Simulation summary

The reaction O-InMe2* + H2O2 → O-InMe(OMe)* + H2O (oxidant's insertion; following O-H* + InMe3 → O-InMe2* + CH4; the grafted In is bonded to one O and one OH of the surface) on OH-covered bixbyite In2O3(111), bridging OH site density 3.4 per nm² (surface supercell of 1.78 nm²) was studied in HSE06-D3(BJ)//r2SCAN+rVV10 (remark: not checked against measurements), where its adsorption energy before reaction (negative if bound) equals -1.39 eV and its reaction energy (from the separated reactants to the separated products, at the best site found) equals -3.28 eV.
Au substituting for Ga at the Ga core of a 30° Shockley partial in GaAs (gallium arsenide) (F-43m, no. 216) (Burgers vector 1/6⟨112⟩, line along ⟨110⟩, glide plane (111), core structure: glide set, with its core atoms paired along the line, one defect per 16.0 Å of line) was studied in dielectric-dependent r2SCAN hybrid on r2SCAN geometries (remark: the same calculation in r2SCAN missed its lab check in Si), where its binding energy to the dislocation (positive if they attract, Fermi level at mid-gap, charge 0 at the core and -1 in the bulk) equals 1.11 eV.
Within LAK on r2SCAN geometries, a Zn atom (neighbours O at 1.94, 1.98 and 2.08 Å; H at 1.61 Å; nearest metal Ga at 2.87 Å; 1.61 Å from the defect) at an O vacancy with one H 2.7 Å away (charge -1; as H on metal; the missing O was bonded to 2 In and 1 Ga; the metals nearest to the vacant site are In at 1.5 Å, Ga at 1.7 Å, In at 2.9 Å, Zn at 3.2 Å and In at 3.3 Å) in amorphous 3:1:1 indium-gallium-zinc oxide (remark: such values missed their lab check; a learned potential made the glass; metals trap two of the electrons, and in HSE06 such forms are almost never as stable as charge +1; includes a lasting rearrangement of the glass; the sign means little, as η is near 1) is found to have a quadrupole coupling C_Q of ⁶⁷Zn of -17.0 MHz and a field-gradient asymmetry η of 0.91.
An O atom (of a hydroxyl; neighbours In at 2.15 Å (which has 5 O), In at 2.20 Å (6 O), In at 2.25 Å (6 O); H at 0.986 Å; 0.99 Å from the defect) at interstitial H (charge +1; as a hydroxyl; nearest metals In at 2.5 Å, In at 2.7 Å, Ga at 2.7 Å, In at 2.7 Å and In at 2.9 Å) in amorphous indium gallium oxide with an atomic In:Ga ratio of 2:1 (1 eV line broadening, absolute energy scale set by the measured peak of ZnO) was studied in LAK with a full core hole on r2SCAN geometries (remark: such values missed their lab check; a learned potential made the glass), where its onset of the O K-edge absorption (where the cross-section reaches 0.25 Mb) equals 533.91 eV, its centroid of the O K-edge absorption (over 528 to 548 eV) equals 539.44 eV, its peak energy of the O K-edge absorption (1st of 4 peaks) equals 535.1 eV, its peak energy of the O K-edge absorption (2nd of 4 peaks) equals 536.8 eV, its peak energy of the O K-edge absorption (3rd of 4 peaks) equals 540.0 eV and its peak energy of the O K-edge absorption (4th of 4 peaks) equals 541.6 eV.
The band of the Ga-O stretch of OH bonded to Ga (the higher in wavenumber of 2 such; one mode per cell) at the reacting site before the step O-ZrCl3* + H2O → O-ZrCl2(OH)* + HCl (earlier: ZrCl4 binds at O-H and loses Cl as HCl) on amorphous InGaZnO4 with 6.9 OH/nm² (simulation cell of 1.2 nm²) was studied in rev-vdW-DF2 (remark: not checked against measurements; one small patch, and a learned potential made the glass; other bonds also changed, which the equation doesn't show), where its infrared intensity (per cell, field normal to the surface) equals 4.3 km/mol.
The reaction Bi(CH3)3(g) → Bi(CH3)2* + CH3* (dissociative adsorption; Bi(CH3)2 goes to the Sb atom and CH3 to the Ga atom) at two bonded surface atoms (bare Ga and bare Sb) on bare GaSb(110) surface (surface supercell of 1.58 nm²) was studied in transition-state theory on r2SCAN+rVV10 (remark: this method missed its lab check on barriers; a higher saddle may lie on the way), where its log10 of the rate of crossing the barrier in s⁻¹ (from the gas at 1 Torr, per free site, 400 °C) equals -2.5, its log10 of the rate of crossing the barrier in s⁻¹ (from the gas at 1 Torr, per free site, 550 °C) equals -1.8, its log10 of the rate of crossing the barrier in s⁻¹ (from the gas at 1 Torr, per free site, 700 °C) equals -1.2, its log10 of the rate constant of crossing the barrier in s⁻¹ (from the adsorbed state, 400 °C) equals 3.7, its log10 of the rate constant of crossing the barrier in s⁻¹ (from the adsorbed state, 550 °C) equals 5.4 and its log10 of the rate constant of crossing the barrier in s⁻¹ (from the adsorbed state, 700 °C) equals 6.6.
the conversion of adsorbed CpRh(cod) plus adsorbed O into adsorbed CpRh(cyclo[CCH2CH2CHCHCH2CH2CH]) plus adsorbed OH on rhodium (100) (cod: 1,5-cyclooctadiene) was studied in harmonic transition-state theory on r2SCAN+rVV10//rev-vdW-DF2 (remark: the same calculation in rev-vdW-DF2 missed its lab check on barriers), where its log10 of the forward rate constant in s⁻¹ (200 °C, per site at unit coverages) equals -3.4, its log10 of the forward rate constant in s⁻¹ (300 °C, per site at unit coverages) equals -0.6 and its log10 of the forward rate constant in s⁻¹ (400 °C, per site at unit coverages) equals 1.4.
An O atom (bonded to 4 Zn; 3.52 Å from the defect) at interstitial H (charge -1; as H on metal; nearest metals Zn at 1.6 Å, Zn at 1.8 Å, Zn at 3.0 Å, Zn at 3.0 Å and Zn at 3.2 Å) in amorphous gallium zinc oxide with an atomic Ga:Zn ratio of 1:5 was studied in LAK on r2SCAN geometries (remark: such values missed their lab check; a learned potential made the glass; usually not the lowest form at this charge), where its quadrupole coupling C_Q of ¹⁷O equals 2.86 MHz.
Within RPBE-D3//r2SCAN+rVV10, SiH3(NMe2) adsorbed on fluorinated MgO(111), with 13.1 bridging F per nm² (molecularly adsorbed at 1.09 per nm²) (remark: not checked against measurements) is found to have an adsorption energy (negative if bound) of -0.45 eV.
An O atom (bonded to 2 Ga; 3.61 Å from the defect) at interstitial H (charge -1; as H on metal; nearest metals Zn at 1.6 Å, Ga at 1.8 Å, Ga at 2.9 Å, Zn at 3.1 Å and Zn at 3.2 Å) in amorphous Ga-Zn oxide (Ga:Zn = 2:1) was studied in LAK on r2SCAN geometries (remark: such values missed their lab check; a learned potential made the glass; usually not the lowest form at this charge), where its quadrupole coupling C_Q of ¹⁷O equals -6.38 MHz.
the gas-phase reaction In(CH3)F2 + HF → InF3 + CH4 was studied in transition-state theory with Eckart tunneling on r2SCAN-D4//ωB97X-D3(BJ) (remark: the same calculation in ωB97M-V missed its lab check on rates), where its log10 of the rate constant in cm³ molecule⁻¹ s⁻¹ (100 °C, high-pressure limit) equals -18.8, its log10 of the rate constant in cm³ molecule⁻¹ s⁻¹ (200 °C, high-pressure limit) equals -17.7, its log10 of the rate constant in cm³ molecule⁻¹ s⁻¹ (300 °C, high-pressure limit) equals -16.9 and its log10 of the rate constant in cm³ molecule⁻¹ s⁻¹ (400 °C, high-pressure limit) equals -16.3.
Within HSE06 hybrid DFT, V_As close to the interface of Al2O3 and As-terminated GaAs(001) (3.6 Å into the GaAs from interface 1, the upper As-terminated (001) face of GaAs against Al2O3, at a site bonded to 4 Ga) (remark: one site in one model; the defect moves or rebonds away from this site; this method missed its lab check) is found to have an isotropic As-75 hyperfine coupling of the atom with the most spin (charge state -2) of 13.1 MHz.